Compound	Space group	Case	Theory	Remark	Result	observed
B-niobium(V) oxide	C2/c, monoclinic	lanthanum dopant on a niobium site (La_Nb), 1/8 substitution	r2SCANh	-	calculated maximum gap around the Fermi energy 2.300 eV; calculated HOMO-LUMO gap 2.300 eV; total magnetic moment per cell 2 μ_B; max. atomic spin moment ms 1.114 μ_B	Nb2O5 (phase not stated): band gap = 3.4 eV (n-type)
BiMg3O15Ti5	P1, triclinic	widely separated impurity pair	HISS	doubtful: it includes the strain energy of another functional's geometry	pair binding energy (negative = bound) -1.030 eV	-
GaMgNbOs	F-43m, cubic	(1 1 0) facet, 19.9 Å thick film	DFT (LDA)	-	workfunction 4.37 eV	-
ScCr2Pd9	P4/mmm	neutral Pd vacancy (site 3 of 4), 48-atom cell	mTASK	not the ground state; doubtful	total magnetic moment per cell 30.11 μ_B	-